Simulation summary

formula & system & theory & remark & Arrhenius activation energy of the reaction from the adsorbed state (250 °C) [eV] & log10 of the rate constant of the reaction from the adsorbed state in s⁻¹ (250 °C) & log10 of the reverse rate constant in s⁻¹ (250 °C) & log10 of the reaction probability per collision (250 °C) \\
\hline
bare Ru(0001) & reaction Ru(chd)(CO)3 → Ru(chd)(CO)2* + CO* (Ru(chd)(CO)3 = tricarbonyl(1,3-cyclohexadiene)ruthenium) at a full inhibitor layer of 3-hexyne (bound by hexyne → C6H9* + ½ H2; 3.2 per nm²), less one molecule per cell,, 1.57 nm² cell, gas at 10 Pa & transition-state theory on optB88-vdW//r2SCAN+rVV10 & not checked against measurements; from a constrained structure, not a true saddle; other bonds change too; the inhibitors move aside, over an unknown barrier; the rate leaves out the wait in a deeper state, so may be far too fast; the top may be a constrained point on the way into the layer; with estimated vibrations & 0.59 & 4.9 & -7.0 & -7.4 \\
amorphous SiO$_2$ with 4.1 OH/nm² & reaction O-H* + SiMe3(NHSiMe3) → O-SiMe3* + SiMe3(NH2) (SiMe3(NHSiMe3) = hexamethyldisilazane), 1.45 nm² periodic slab, gas held at 10 Pa & transition-state theory on rev-vdW-DF2//r2SCAN+rVV10 & this method missed its lab check on sticking probabilities; one patch of a glass that a learned potential made; the reference surface relaxed to a lower form; the slab has a lower form & 0.61 & 5.6 & 4.0 & -3.6 \\
amorphous Ta2O5 with 4.7 OH per nm² & reaction O-H* + Hf(NMe2)4 → O-Hf(NMe2)3* + HNMe2 (Hf(NMe2)4 = tetrakis(dimethylamido)hafnium) at a full inhibitor layer of aniline (bound by aniline + OH* → C6H6N* + H2O; 3.9 per nm²), less one molecule per cell,, 1.27 nm² cell, gas at 10 Pa & transition-state theory on rev-vdW-DF2//r2SCAN+rVV10 & not checked against measurements; from a constrained structure, not a true saddle; one patch of a glass that a learned potential made; the slab has a lower form; the top may be a constrained point on the way into the layer; with estimated vibrations & 0.31 & 5.5 & 3.9 & -8.3 \\
amorphous Al2O3 with 7.2 OH per nm² & reaction C5H7O2* + H2 → Hacac + H* at a full inhibitor layer of acetylacetone (enol) (bound by Hacac + OH* → C5H7O2* + H2O; 3.6 per nm²), 1.11 nm² cell, gas at 10 Pa & transition-state theory on optB88-vdW//r2SCAN+rVV10 & r2SCAN+rVV10 missed its lab check on layers' densities and losses; one patch of a glass that a learned potential made; the slab has a lower form & 1.88 & -6.9 & 12.3 & -19.7 \\